| compound | space group | system | functional | remark | result |
|---|---|---|---|---|---|
| substrate-free Hf0.5Zr0.5O2 film with a thickness of 6 cation layers, cut parallel to the (100) plane of the polar Pca21 crystal | - | polar along c, Hf and Zr alternating plane by plane, 1×2 supercell, clean, 2 Dy replacing Hf and 1 missing O per 51 Å² cell, dopants placed in the surface cation layer of the face that had the lower vacuum level prior to doping | r2SCAN+rVV10 | not checked against measurements; the doped film is only metastable | mean effective co-ordination number of dysprosium 5.0; average Dy bond length 2.231 Å; avg. Dy partial charge (Bader) 2.10 e; shortest Dy–Dy distance 4.30 Å; smallest separation between dysprosium and a vacant oxygen site 2.50 Å; mean bond-vector change far from the dopant atoms 0.02 Å |
| amorphous InGaZnO4 with a low mass density of 5.24 g cm⁻³ | - | In atom (with a share of the trapped electrons; neighbours O at 2.09, 2.19, 2.21 and 2.57 Å; nearest metal In at 2.74 Å; 1.56 Å from the defect) at an O vacancy with one H 3.9 Å away (charge -1; as H on metal; the missing O was bonded to 2 In and 1 Ga; the metals nearest to the vacant site are In at 1.6 Å, In at 2.0 Å, In at 2.9 Å, In at 3.5 Å and Ga at 3.5 Å) | LAK on r2SCAN geometries | such values missed their lab check, which had only other elements; a learned potential made the glass; metals trap two of the electrons, and in HSE06 such forms are almost never as stable as charge +1 | quadrupole coupling constant C_Q of ¹¹⁵In -357 MHz; asymmetry parameter of the nuclear quadrupole interaction 0.09 |
| monolayer NbOCl2 in the NbOI2 structure | - | at +4% strain along the halogen-bridged axis with the other axis held, uniform polarization reversal at fixed lattice | DFT (LDA) | not checked against measurements | ferroelectric switching barrier 0.62 meV per 8-atom cell |
| ordered Hf0.5Zr0.5O2 | No. 7 | vacancy-tungsten pair (V(O)–W(Hf)), polar orthorhombic phase, Hf and Zr in alternate (001) planes, charge 0, spin 1, on the O site with 2 Hf and 2 Zr at a mean 2.19 Å, about C1 symmetry, nucleus: Zr with 6 O at 2.04 to 2.36 Å, 3.3 Å from the atom with the most spin | DFT-HSE06 | hardly checked against measurements for such a metal; the isotropic part is numerically unsure by about 3 MHz; the isotropic part lacks core polarization | isotropic component of the ⁹¹Zr hyperfine tensor 6.84 MHz |